crystal	system	method	remark	result
amorphous In-Ga-Zn oxide (In:Ga:Zn = 2:1:2)	O atom (bonded to 2 In and 1 Ga; 3.66 Å from the defect) at an O vacancy holding two H (charge +2; as one H on metal and a hydroxyl; the missing O was bonded to 3 In and 1 Zn; nearest metals Zn at 1.9 Å, In at 2.1 Å, In at 2.2 Å, Ga at 3.7 Å and In at 3.8 Å)	HSE06 on r²SCAN geometries	such values missed their lab check; a learned potential made the glass	oxygen-17 quadrupolar coupling C_Q 5.29 MHz
amorphous In-Ga-Zn-O (In:Ga:Zn = 1:4:1)	O atom (bonded to 1 In and 2 Ga; 3.71 Å from the defect) at interstitial H (charge +1; as a hydroxyl; nearest metals Ga at 2.4 Å, Ga at 2.4 Å, Zn at 2.4 Å, Ga at 2.8 Å and Zn at 3.1 Å)	LAK on r²SCAN geometries	such values missed their lab check; a learned potential made the glass	oxygen-17 quadrupolar coupling C_Q 5.31 MHz
amorphous In-Ga oxide (In:Ga = 1:5)	O atom (bonded to 1 In and 2 Ga at 1.82 to 2.14 Å) (the higher in coupling of 2 such), defect-free, quenched sample 4	r²SCAN with semicore states	such values missed their lab check; a learned potential made the glass	oxygen-17 quadrupolar coupling C_Q 6.23 MHz
amorphous In-Ga-Zn-O (In:Ga:Zn = 3:2:1)	O atom (bonded to 4 In and 1 Zn; 3.40 Å from the defect) at an O vacancy (charge 0; the missing O was bonded to 2 In, 1 Ga and 1 Zn; nearest metals Zn at 1.5 Å, Ga at 1.7 Å, In at 2.2 Å, In at 2.7 Å and In at 3.2 Å)	DFT (r2SCAN)	such values missed their lab check; a learned potential made the glass	oxygen-17 quadrupolar coupling C_Q -1.58 MHz; ηQ 0.27
amorphous gallium-zinc oxide (2:1 Ga:Zn)	O atom (bonded to 2 Ga and 1 Zn; 2.69 Å from the defect) at interstitial H (charge -1; as H on metal; nearest metals Ga at 1.6 Å, Zn at 1.8 Å, Ga at 3.0 Å, Ga at 3.1 Å and Ga at 3.2 Å)	LAK on r²SCAN geometries	such values missed their lab check; a learned potential made the glass; usually not the lowest form at this charge; includes a lasting rearrangement of the glass	oxygen-17 quadrupolar coupling C_Q 4.66 MHz
a-InGaZnO₄ at a low density of 4.75 g/cm³	O atom (bonded to 2 In and 1 Zn; 3.56 Å from the defect) at an O vacancy (charge +2; the missing O was bonded to 2 In and 1 Ga; nearest metals Ga at 2.1 Å, In at 2.3 Å, In at 3.2 Å, In at 3.2 Å and Zn at 4.0 Å)	HSE06 on r²SCAN geometries	such values missed their lab check; a learned potential made the glass; includes a lasting rearrangement of the glass	oxygen-17 quadrupolar coupling C_Q 3.88 MHz
amorphous indium-zinc oxide (1:3 In:Zn)	O atom (bonded to 4 Zn; 2.51 Å from the defect) at an O vacancy with one H 2.2 Å away (charge -1; as H on metal; the missing O was bonded to 1 In and 3 Zn; the metals nearest to the vacant site are Zn at 1.6 Å, In at 1.9 Å, Zn at 2.1 Å, Zn at 2.2 Å and Zn at 3.2 Å)	DFT (r2SCAN)	such values missed their lab check; a learned potential made the glass; the structure isn't a minimum in HSE06; it may ionize in a larger cell; metals trap two of the electrons, and in HSE06 such forms are almost never as stable as charge +1	oxygen-17 quadrupolar coupling C_Q 2.74 MHz; ηQ 0.39
amorphous indium-zinc oxide (1:2 In:Zn)	O atom (bonded to 4 Zn at 1.98 to 2.02 Å), defect-free, quenched sample 5	r²SCAN with semicore states	such values missed their lab check; a learned potential made the glass	oxygen-17 quadrupolar coupling C_Q -2.49 MHz